DFT results

RPBE run on orthorhombic zirconium arsenide (ZrAs₂) in Pnma, (2 1 0) surface plane finished: RPBE adsorption energy of H = 0.21 eV
a search for surface states (r2SCAN+rVV10) run on tetragonal strontium aluminum telluride (SrAl₂Te₄) in I422 finished: calculated energy depth to which empty surface states extend into the bandgap = 0.00 eV, calculated extent of occupied surface states into the band gap = 0.00 eV, calculated total extent of surface states into the band gap = 0.00 eV
r2SCAN+rVV10 run on LiSn4Se5 in I4/m, (100) surface finished: surface formation energy = 0.4 J/m²
r2SCAN+U run on tetragonal titanium vanadium oxide (Ti₂VO₄) in P4₃22 finished: net spin moment = 0.0 μB per atom
r2SCAN run on hexagonal intermetallic Au₂Al₂Sn in P6₃/mmc, neutral Al-site vacancy (VAl), Al-rich finished: formation energy E_f = 1.2 eV
r2SCAN run on tetragonal intermetallic Fe₃CoAl₄ in I4/mmm (remark: the magnetic order is undecided) finished: maximum local magnetic moment = 2.22 Bohr magnetons, magnetization = 0.39 T, Fermi-level spin polarization magnitude = 70 %
r2SCAN run on scheelite-type AgReO₄, (1 2 3) surface plane finished: surface formation energy = 0.3 J/m²
r2SCAN run on monoclinic Be₂Si₂SbP₃ in C2 finished: bulk modulus B = 88 GPa